Calculated properties

r2SCAN gives Hf2Zr3C5 [C2/m] an electronic density of states near the Fermi level (within about 0.4 eV) of 0.132 states/eV per atom.
HSE06 predicts that Mn substituting for Al in γ-TiAl [P4/mmm] (1 in 16) has an electronic density of states near the Fermi level (within about 0.4 eV) of 0.589 states/eV per atom.
r2SCAN gives Ta7Cu6 [R-3m] an electronic density of states near the Fermi level (within about 0.4 eV) of 0.724 states/eV per atom.
LDA predicts that Sn₁₂Ir₁₁Mn [#162] has an electronic density of states near the Fermi level (within about 0.4 eV) of 0.506 states/eV per atom, a spin polarisation in the vicinity of the Fermi level of -12.88 % and a maximum site-projected spin moment of 3.217 μ_B.
r²SCAN+SOC predicts that Mo₅V₃N₈ [#10] has an electronic density of states near the Fermi level (within about 0.4 eV) of 0.363 states/eV per atom.
GAM gives P substituting for Sb in SrYSb [I4/mmm] (10% P) an electronic density of states near the Fermi level (within about 0.4 eV) of 1.005 states/eV per atom.
PBEsol gives the neutral point defect v_Mg (12-fold site) in RhMg₂ [#63] (cell size N_atoms = 36) an electronic density of states near the Fermi level (within about 0.4 eV) of 0.326 states/eV per atom.
PBEsol predicts that Zn₃Ag₂Au₆ [#12] has an electronic density of states near the Fermi level (within about 0.4 eV) of 0.254 states/eV per atom.
HISS gives Sn₃In₃Ir₄ [#10] an electronic density of states near the Fermi level (within about 0.4 eV) of 0.248 states/eV per atom.
HISS predicts that Ni substituting for Mn (site 1 of 2) in Mn2FeCoN4 [I-4] (1 in 8) has an electronic density of states near the Fermi level (within about 0.4 eV) of 0.306 states/eV per atom.
MS1 predicts that Rh₁₂Nb₃Ta [#229] has an electronic density of states near the Fermi level (within about 0.4 eV) of 0.488 states/eV per atom and an enthalpy of mixing ΔH_mix from the Pm-3m end members TaRh₃ and NbRh₃ of 0.190 meV/atom.
r2SCAN gives the point defect Se_O in rutile-type ruthenium dioxide (substituted fraction x = 1/16) an electronic density of states near the Fermi level (within about 0.4 eV) of 0.585 states/eV per atom.
HISS predicts that Si substituting for C in Nb2C [Pnma] (1 in 8) has an electronic density of states near the Fermi level (within about 0.4 eV) of 0.233 states/eV per atom.
HSE12s gives a neutral Ru vacancy in BaRuIrGe2 [I-4m2] (25-atom cell) an electronic density of states near the Fermi level (within about 0.4 eV) of 0.348 states/eV per atom.
HSEsol gives a neutral Ge-on-Sn antisite in SnSi5C4Ge2 [Pmm2] (48-atom cell) an electronic density of states near the Fermi level (within about 0.4 eV) of 0.082 states/eV per atom.
BEEF-vdW predicts that the neutral point defect Arᵢ in InMgCa [#157] (cell size N_atoms = 27) has an electronic density of states near the Fermi level (within about 0.4 eV) of 0.510 states/eV per atom.
rMS-RPBEl predicts that NiNa₂H₄ [#139] has an electronic density of states near the Fermi level (within about 0.4 eV) of 0.155 states/eV per atom.
rVV10 predicts that Bi3S4 [R-3m] has an electronic density of states near the Fermi level (within about 0.4 eV) of 0.356 states/eV per atom.
BEEF-vdW gives the point defect Au_Hg (10-fold site) in InHg₁₀Ba₃ [#12] (substituted fraction x = 1/20) an electronic density of states near the Fermi level (within about 0.4 eV) of 0.528 states/eV per atom.
HSE06 predicts that Al₄NiPtAgIr [#38] has an electronic density of states near the Fermi level (within about 0.4 eV) of 0.245 states/eV per atom.
PBEsol gives the point defect Re_W (next to 8 V and 6 W) in W₃V₂Ta [#123] (substituted fraction x = 1/12) an electronic density of states near the Fermi level (within about 0.4 eV) of 0.731 states/eV per atom.
rev-vdW-DF2 predicts that the neutral point defect Te_Sn in tin ditelluride (SnTe₂) [#164] (cell size N_atoms = 27) has an electronic density of states near the Fermi level (within about 0.4 eV) of 0.577 states/eV per atom.
rev-vdW-DF2 predicts that the neutral point defect Ru_Y in Ru₄YLa [#216] (cell size N_atoms = 24) has an electronic density of states near the Fermi level (within about 0.4 eV) of 1.438 states/eV per atom.
HSE06 gives the point defect Pb_Si in Hf₃Si₂ [#127] (substituted fraction x = 1/12) an electronic density of states near the Fermi level (within about 0.4 eV) of 0.503 states/eV per atom.
r2SCAN predicts that the point defect Se_S in EuRbS₂ [#166] (substituted fraction x = 1/14) has an electronic density of states near the Fermi level (within about 0.4 eV) of 0.563 states/eV per atom, a spin polarisation in the vicinity of the Fermi level of 93.03 %, a net spin magnetization integrated over the cell of 42 μ_B and a maximum site-projected spin moment of 6.379 μ_B.
r²SCAN+rVV10 gives the point defect In_W in NbW₂TiSe₈ [#187] (doped with 25% indium) an electronic density of states near the Fermi level (within about 0.4 eV) of 0.384 states/eV per atom.
HSE06 gives AuHf₃N [#221] an electronic density of states near the Fermi level (within about 0.4 eV) of 0.392 states/eV per atom, an isotropic shear modulus μ (Hill approximation) of 103.9 GPa, a Hill-averaged Young's modulus of 262.4 GPa, an elastic constant C11 of 360.9 GPa, an elastic constant C12 of 96.66 GPa and an elastic constant C44 of 88.38 GPa.
PBEsol predicts that CuPt₂ [#62] has an electronic density of states near the Fermi level (within about 0.4 eV) of 0.874 states/eV per atom.
HISS predicts that the point defect Pd_Ru (next to 3 Ga, 5 Nb and 6 Ru) in GaRu₄Nb₃ [#166] (doped with 25% palladium) has an electronic density of states near the Fermi level (within about 0.4 eV) of 0.370 states/eV per atom.
r2SCAN predicts that F substituting for N in Zr4RuN2 [Cmcm] (1 in 8) has an electronic density of states near the Fermi level (within about 0.4 eV) of 0.465 states/eV per atom.
r²SCAN-L gives the point defect Pd_Ti in NiAs-type titanium monoselenide (substituted fraction x = 1/18) an electronic density of states near the Fermi level (within about 0.4 eV) of 0.783 states/eV per atom.
PBEsol predicts that the point defect Mg_Ge in Hf₃Ge₂ [#127] (substituted fraction x = 1/12) has an electronic density of states near the Fermi level (within about 0.4 eV) of 0.690 states/eV per atom.